Computed values

Al(acac)Cl2 adsorbed on Al-terminated NiAl(100), acac: acetylacetonate by detailed balance with unit sticking on RPBE//rev-vdW-DF2 (remark: the same calculation in rev-vdW-DF2 missed its lab check on binding energies; an adsorbate has partly split) → log10 of the desorption rate constant in s⁻¹ (200 °C) 3.2, log10 of the desorption rate constant in s⁻¹ (300 °C) 6.0, log10 of the desorption rate constant in s⁻¹ (400 °C) 8.0
CH3OH adsorbed on Al-terminated D023-ZrAl3(110) by detailed balance with unit sticking on r2SCAN+rVV10//rev-vdW-DF2 (remark: the same calculation in rev-vdW-DF2 missed its lab check on binding energies) → log10 of the desorption rate constant in s⁻¹ (200 °C) 7.5, log10 of the desorption rate constant in s⁻¹ (300 °C) 8.9, log10 of the desorption rate constant in s⁻¹ (400 °C) 9.9
Al(EtCp) adsorbed on Al-terminated Ni2Al3(10-11) by detailed balance with unit sticking on optB88-vdW//rev-vdW-DF2 (remark: the same calculation in rev-vdW-DF2 missed its lab check on binding energies) → log10 of the desorption rate constant in s⁻¹ (200 °C) -2.2, log10 of the desorption rate constant in s⁻¹ (300 °C) 1.2, log10 of the desorption rate constant in s⁻¹ (400 °C) 3.5
cod adsorbed on Al/Cu-terminated θ-CuAl2(101), cod: 1,5-cyclooctadiene by detailed balance with unit sticking on optB88-vdW//rev-vdW-DF2 (remark: the same calculation in rev-vdW-DF2 missed its lab check on binding energies) → log10 of the desorption rate constant in s⁻¹ (200 °C) 8.7, log10 of the desorption rate constant in s⁻¹ (300 °C) 10.0, log10 of the desorption rate constant in s⁻¹ (400 °C) 10.9
RhCl(CO)2 adsorbed on Rh(100) by detailed balance with unit sticking on RPBE//rev-vdW-DF2 (remark: the same calculation in rev-vdW-DF2 missed its lab check on binding energies; some starts fell apart, so it may be short-lived) → log10 of the desorption rate constant in s⁻¹ (200 °C) -7.8, log10 of the desorption rate constant in s⁻¹ (300 °C) -3.4, log10 of the desorption rate constant in s⁻¹ (400 °C) -0.3
CH3I on Al/Cu-terminated η2-CuAl(001) (axis setting b < c < a) by detailed balance with unit sticking on r2SCAN+rVV10//rev-vdW-DF2 (remark: the same calculation in rev-vdW-DF2 missed its lab check on binding energies) → log10 of the desorption rate constant in s⁻¹ (200 °C) 8.8, log10 of the desorption rate constant in s⁻¹ (300 °C) 9.7, log10 of the desorption rate constant in s⁻¹ (400 °C) 10.4
Hhfac adsorbed on Ir(100), Hhfac: hexafluoroacetylacetone (enol) by detailed balance with unit sticking on r2SCAN+rVV10//rev-vdW-DF2 (remark: the same calculation in rev-vdW-DF2 missed its lab check on binding energies) → log10 of the desorption rate constant in s⁻¹ (200 °C) -12.7, log10 of the desorption rate constant in s⁻¹ (300 °C) -7.1, log10 of the desorption rate constant in s⁻¹ (400 °C) -3.2
Si-terminated HfSi(210) (lattice constants b < c < a) with adsorbed CH3F by detailed balance with unit sticking on r2SCAN+rVV10//rev-vdW-DF2 (remark: the same calculation in rev-vdW-DF2 missed its lab check on binding energies) → log10 of the desorption rate constant in s⁻¹ (200 °C) 7.9, log10 of the desorption rate constant in s⁻¹ (300 °C) 9.1, log10 of the desorption rate constant in s⁻¹ (400 °C) 9.9
SiH2Br2 adsorbed on Mo/Si-terminated tetragonal MoSi2(110) by detailed balance with unit sticking on r2SCAN+rVV10//rev-vdW-DF2 (remark: the same calculation in rev-vdW-DF2 missed its lab check on binding energies; some starts fell apart, so it may be short-lived) → log10 of the desorption rate constant in s⁻¹ (200 °C) -5.0, log10 of the desorption rate constant in s⁻¹ (300 °C) -1.3, log10 of the desorption rate constant in s⁻¹ (400 °C) 1.3
CH3CH2CH2CH3 adsorbed on RuAl(110) exposing both Al and Ru atoms by detailed balance with unit sticking on r2SCAN+rVV10//rev-vdW-DF2 (remark: the same calculation in rev-vdW-DF2 missed its lab check on binding energies; the slab's lower magnetic state isn't used) → log10 of the desorption rate constant in s⁻¹ (200 °C) 8.1, log10 of the desorption rate constant in s⁻¹ (300 °C) 9.4, log10 of the desorption rate constant in s⁻¹ (400 °C) 10.3
Ru(acac)2(CO)2 adsorbed on Ru/Si-terminated CsCl-type RuSi(110), acac: acetylacetonate by detailed balance with unit sticking on optB88-vdW//rev-vdW-DF2 (remark: the same calculation in rev-vdW-DF2 missed its lab check on binding energies) → log10 of the desorption rate constant in s⁻¹ (200 °C) 10.2, log10 of the desorption rate constant in s⁻¹ (300 °C) 12.3, log10 of the desorption rate constant in s⁻¹ (400 °C) 13.7
CH3CH(CH3)NCHCH3 adsorbed on Ni/Si-terminated NiSi(010) (axes b < a < c) by detailed balance with unit sticking on r2SCAN+rVV10//rev-vdW-DF2 (remark: the same calculation in rev-vdW-DF2 missed its lab check on binding energies) → log10 of the desorption rate constant in s⁻¹ (200 °C) -7.6, log10 of the desorption rate constant in s⁻¹ (300 °C) -3.0, log10 of the desorption rate constant in s⁻¹ (400 °C) 0.3